Calculated properties

PBEsol ΔSCF on r2SCAN+rVV10 geometries predicts that a surface Ru atom (bonded to 9 Ru, and to 2 C of the adsorbate; 0.1 Å above the adsorbate-free surface's top heavy atom) beside intact adsorbed Mo(C6H6)2 on clean (0001) surface of ruthenium (surface concentration Γ = 0.99 nm⁻²) (remark: its lab check passed, but had no case like this; partly dissociated, with a bond stretched by over 18%; at best metastable, as a reacted form is lower) has a Ru 3d5/2 binding energy (referenced to the Fermi level, calibrated to one measured line) of 279.74 eV and a binding energy offset of the ruthenium 3d5/2 photoemission peak from the substrate's own peak of -0.25 eV.